Calculations on nitrogen substituting for oxygen near the interface of amorphous Al₂O₃ on amorphous InGaZn₄O₇ (at a depth of 0.3 Å in amorphous Al₂O₃ from interface 1) with HSE06 (remark: one site in one model; a metastable level; the glass itself may hold the carrier; includes a wider rearrangement of the stack; this method missed its lab check) yield a (+3/+2) charge transition level above the a-InGaZn₄O₇ VBM of 0.67 eV.
With HSE06, we obtain for lanthanum substituting for hafnium near the interface of amorphous HfO₂ on amorphous InGaZn₄O₇ (at a depth of 0.8 Å in amorphous HfO₂ from interface 1, 5-fold coordinated by O) (remark: one site in one model; a metastable level; this method missed its lab check) a (0/-1) charge transition level above the a-InGaZn₄O₇ VBM of 1.15 eV, a thermodynamic transition level (0/-1), energy below the conduction band minimum of amorphous InGaZn₄O₇ of 1.32 eV, a (0/-1) charge transition level above the a-HfO₂ VBM of 0.88 eV and a thermodynamic transition level (0/-1), energy below the conduction band minimum of amorphous HfO₂ of 4.68 eV.